Task: estimate the PBEsol, Reuss's bound at 300 K result for Ga3Si5P2 in R3m, no. 160.
Answer: Reuss-averaged bulk modulus at 300 K (PBEsol) 82.4 GPa

Q: What does PBEsol, Reuss's bound at 300 K give for ZnPd5Mg2B2 in P4/mbm, no. 127?
A: The Reuss-averaged bulk modulus at 300 K (PBEsol) is 146.4 GPa.

Q: What does PBEsol, Reuss's bound at 300 K give for Er2Pd6B in Fm-3m?
A: The Reuss-averaged bulk modulus at 300 K (PBEsol) is 154.1 GPa.

Q: What does PBEsol, Reuss's bound at 300 K give for PbTl4Mg4Na in P4/m, no. 83?
A: The Reuss-averaged bulk modulus at 300 K (PBEsol) is 31 GPa.

Q: What does PBEsol, Reuss's bound at 300 K give for La4As3 in I-43d, no. 220?
A: The Reuss-averaged bulk modulus at 300 K (PBEsol) is 65.1 GPa.

Q: What does PBEsol, Reuss's bound at 300 K give for rock-salt LaSe in Fm-3m?
A: The Reuss-averaged bulk modulus at 300 K (PBEsol) is 74 GPa.
In experiments on it, the bulk modulus is 74 GPa.

Q: What does PBEsol, Reuss's bound at 300 K give for Al2NiMo2B2 in Cmmm, no. 65?
A: The Reuss-averaged bulk modulus at 300 K (PBEsol) is 211.4 GPa.

Q: What does PBEsol, Reuss's bound at 300 K give for YbCuAl in P-62m?
A: The Reuss-averaged bulk modulus at 300 K (PBEsol) is 71 GPa.

Q: What does PBEsol, Reuss's bound at 300 K give for Al3CoO6 in R3, no. 146?
A: The Reuss-averaged bulk modulus at 300 K (PBEsol) is 238 GPa.

Q: What does PBEsol, Reuss's bound at 300 K give for LuCu4Ga in F-43m?
A: The Reuss-averaged bulk modulus at 300 K (PBEsol) is 121.8 GPa.

Task: estimate the PBEsol, Reuss's bound at 300 K result for TlHo in Pm-3m, no. 221.
Answer: Reuss-averaged bulk modulus at 300 K (PBEsol) 60 GPa

Q: What does PBEsol, Reuss's bound at 300 K give for Rh2ZrP2 in P-3m1, no. 164?
A: The Reuss-averaged bulk modulus at 300 K (PBEsol) is 184 GPa.